Computed values

crystal  theory  remark  reaction energy (each species adsorbed separately) [eV]
MoN(PF₃)* dissociation to Mo(PF₃)* and N* on β-Mo₂N(001) (Mo/N termination)  r²SCAN+rVV10//rev-vdW-DF2  this method puts whole depositions too far uphill  0.53